1. an intermediate of the gas-phase ligand exchange Zr(N(CH3)2)4 + AlH3 → ZrH(N(CH3)2)3 + AlH2(N(CH3)2), singlet, with both the old and the new bonds: r2SCAN-D4//ωB97X-D3(BJ) (remark: not checked against measurements) enthalpy at 298 K relative to the separated reactants -169.3 kJ/mol
2. an isolated pair of neutral Lu and Hg atoms, lowest electronic state found, relative to the separate atoms: scalar-relativistic LDA (remark: not checked against measurements) interaction energy (2.8 Å apart) -0.718 eV
3. homogeneous gas-phase protolytic reaction between WF3I3 and HI producing WF2I4 and HF: transition-state theory with Eckart tunneling on r2SCAN-D4//ωB97X-D3(BJ) (remark: the same calculation in ωB97M-V missed its lab check on rates) log10 of the rate constant in cm³ molecule⁻¹ s⁻¹ (100 °C, high-pressure limit) -24.9, log10 of the rate constant in cm³ molecule⁻¹ s⁻¹ (200 °C, high-pressure limit) -22.7, log10 of the rate constant in cm³ molecule⁻¹ s⁻¹ (300 °C, high-pressure limit) -21.2, log10 of the rate constant in cm³ molecule⁻¹ s⁻¹ (400 °C, high-pressure limit) -20.2
4. amorphous oxide of In and Zn in the atomic ratio 1:5, Zn atom (bonded to 4 O; 3.90 Å from the defect) at an O vacancy holding one H (charge -1; as H on metal; the missing O was bonded to 1 In and 3 Zn; nearest metals Zn at 1.6 Å, Zn at 1.9 Å, In at 2.1 Å, Zn at 2.5 Å and Zn at 3.1 Å): r2SCAN (remark: such values missed their lab check; a learned potential made the glass; it may ionize in a larger cell; metals trap two of the electrons, and in HSE06 such forms are almost never as stable as charge +1) quadrupole coupling C_Q of ⁶⁷Zn 23.9 MHz, field-gradient asymmetry η 0.53
5. wet-etch step in which aqueous H3O⁺ breaks the Si-F bond of Si(SiH3)3-F (a model cluster for silicon previously etched with a halogen) by acid hydrolysis, 2 further explicit waters, etchant at 1 mol/L, direct path with no adduct: r2SCAN-D4/SMD//B3LYP-D4 (remark: this method missed its lab check; the change with temperature is unreliable; probably too high, as the hydronium must stay beside the bond) log10 of the Eyring rate per bond in s⁻¹ (80 °C, 1 mol/L of etchant) -0.6, log10 of the Eyring rate per bond in s⁻¹ (160 °C, 1 mol/L of etchant) 0.3
6. N on Si's site with added H near the interface of nitrided SiO2 on Si(001), 2.6 Å into the Si from interface 1: r2SCAN (remark: one site in one model; includes a wider rearrangement of the stack; the passivant doesn't stay bonded at the defect; not checked against measurements) passivation reaction energy (negative if exothermic) exchanging atoms with H2 molecules (Fermi level at mid-gap of Si) -1.25 eV
7. Cu(iPr-amd) adsorbed on Al/Cu-terminated η2-CuAl(001) (axes b < c < a), iPr-amd: N,N'-diisopropylacetamidinate: optB88-vdW//rev-vdW-DF2 (remark: the same calculation in rev-vdW-DF2 missed its lab check on binding energies) harmonic free energy of adsorption at 10 Pa (200 °C) -2.84 eV, harmonic free energy of adsorption at 10 Pa (300 °C) -2.52 eV, harmonic free energy of adsorption at 10 Pa (400 °C) -2.21 eV
8. CH3N(CH2)CH2* → CH3NCH2* + CH2* on the Al/Cu-terminated θ-CuAl2(101) surface: harmonic transition-state theory on rev-vdW-DF2 (remark: this method missed its lab check on barriers) log10 of the forward rate constant in s⁻¹ (200 °C) 2.3, log10 of the forward rate constant in s⁻¹ (300 °C) 4.3, log10 of the forward rate constant in s⁻¹ (400 °C) 5.8, log10 of the backward rate constant in s⁻¹ (300 °C, per site at unit coverages) 0.5